First-principles data

According to HISS, Au on Ti's site in rutile TiO2 in P42/mnm (net spin 1 μB at charge 0 and 0 μB at charge -1, in a metastable form at charge 0 and -1) (remark: one charge is never the lowest (negative U); depends on the cell's size; a lower state was found; such values missed their lab check) has a vertical emission energy if radiative (electron capture at charge 0) of 1.02 eV and a vertical photoionization energy (electron release from charge -1) of 3.47 eV.
At the r2SCAN+rVV10 level, a loss peak (mostly the O-H stretch of OH bonded to Si) in the infrared difference spectrum (after less before, reacting groups only, field normal to the surface, 20 cm-1 line width) of the step O-SiMe3* + Si2Cl6 → O-Si(SiCl3)Cl2* + SiMe3Cl (earlier: SiMe3(NMe2) binds at O-H and loses NMe2 as HNMe2; SiCl3 = trichlorosilyl) on α-cristobalite SiO2(101) slab bearing 4.9 single silanols (≡Si-OH) per square nanometer of surface (lateral cell size 1.6 nm²) (remark: such values missed their lab check in r2SCAN+rVV10; the product may have lower forms) shows a harmonic wavenumber of 3784 cm-1.
At the PBEsol level, cubic Al2Pt in Fm-3m (C1 fluorite lattice, compression ∥ [100], all other σ_ij = 0) shows a true compressive stress (at 0.8% compressive strain) of 0.79 GPa, a true compressive stress (at 2% compressive strain) of 2.02 GPa, a true compressive stress (at 4% compressive strain) of 4.33 GPa, a true compressive stress (at 6% compressive strain) of 7.29 GPa, a true compressive stress (at 8% compressive strain) of 10.7 GPa and a true compressive stress (at 10% compressive strain) of 14.5 GPa.
According to r2SCAN+rVV10, a free-standing (0001) film of 6 cation layers cut from wurtzite (P63mc) ZnO (2×2 cell, with 3 × (NH2⁻ added on the positive face and H⁺ added on the negative face) per 36 Å² cell) (remark: not checked against measurements; the relaxation didn't fully converge) has a spacing between cation layers 1 and 2 (counted from the polarization's positive face) of 2.701 Å, a spacing between cation layers 2 and 3 (counted from the polarization's positive face) of 2.639 Å, a spacing between cation layers 3 and 4 (counted from the polarization's positive face) of 2.636 Å, a spacing between cation layers 4 and 5 (counted from the polarization's positive face) of 2.637 Å and a spacing between cation layers 5 and 6 (counted from the polarization's positive face) of 2.645 Å.
According to r2SCAN on HSE06 geometries, Pd on Ga's site in wurtzite GaN in P63mc (charge +1, spin 1, about C3v symmetry, nucleus: Ga with 4 N at 1.93 to 1.94 Å, 3.24 Å from the atom with the most spin, mean of 6 alike) (remark: the isotropic part lacks core polarization; in a test radical the isotropic part was over 25% off the all-electron value) has an isotropic ⁶⁹Ga hyperfine coupling a of -14.8 MHz and an axial ⁶⁹Ga hyperfine coupling b (A∥ = a + 2b) of 1.28 MHz.
At the HISS level, the Tc_C defect in cubic C in Fd-3m (net magnetization 1 μB (q = 0), 0 μB (q = -1)) shows a mass-weighted displacement ΔQ between the charge states (0/-1) of 0.17 amu^½ Å and a largest displacement of an atom between the charge states (0/-1) of 0.01 Å.
At the HSE06 ΔSCF on r2SCAN+rVV10 geometries level, a Nb atom (bonded to 5 Cl, and to O of the surface) of intact adsorbed NbCl5 on hydroxylated α-Al2O3(0001), with 15.3 bridging OH per nm² (coverage 0.73 per nm²) (remark: not checked against measurements; a bond of the surface opens; less sure, as electrons probably drifted into a level that the hole pulls down; less sure for a transition metal in a compound) shows a core-level Nb 3d5/2 binding-energy shift (relative to Nb bonded to 5 Cl in gaseous NbCl5) of -2.44 eV.
According to optB86b-vdW on r2SCAN geometries, the Re_Ti defect in cubic TiRu in Pm-3m (remark: not checked against measurements; may not be converged with the cell's size) has a solution energy (against bulk Re and bulk Ti) of 2.40 eV.
At the r2SCAN+rVV10//rev-vdW-DF2 level, the reaction Hf(CH3)2Cp2(g) + SiH3N(CH3)2(g) → HfSi(s) + 2 CpH(g) + HN(CH3)2(g) + 1/2 C2H4(g) + CH4(g) (remark: this method missed its lab check, putting depositions too far uphill) shows an electronic reaction energy of 0.94 eV, a reaction free energy with each gas at 1 bar (200 °C) of -0.56 eV, a reaction free energy with each gas at 1 bar (300 °C) of -0.90 eV and a reaction free energy with each gas at 1 bar (400 °C) of -1.22 eV.
According to HSE06 ΔSCF, an O atom (bonded to 2 Hf at 2.08 to 2.22 Å and 1 Zr at 2.11 Å; 4.0 Å from the defect's centre; 4.6 Å into the orthorhombic Hf0.5Zr0.5O2 from the interface) at interstitial H (charge -1; 4.2 Å into the orthorhombic Hf0.5Zr0.5O2 from the interface) in a stack of amorphous SiO2 with an orthorhombic Hf0.5Zr0.5O2(100) overlayer (remark: atoms' shifts narrowly missed their lab check; one small model of the interface; the alloy is an ordered stand-in) has a core-level O 1s binding-energy shift (relative to the same atom without the defect) of -0.21 eV.
According to PBEsol, the band of the C-H stretch of CH bonded to three Si (one mode per cell) at the reacting site after the step AsH3(g) → AsH2* + H* (at the two atoms of one dimer (bare Si and bare C)) on silicon (001) (clean, 2x1 reconstruction) (lateral cell size 2.4 nm²) (remark: not checked against measurements; the product may have lower forms) has an infrared intensity (per cell, field normal to the surface) of 0.2 km/mol.
At the HSE06 level, B on S's site in Ge4Se3S in P-1 (an ordered alloy) (remark: a charge may not be stable; a further charge may be stable) shows a highest stable charge of 3 e.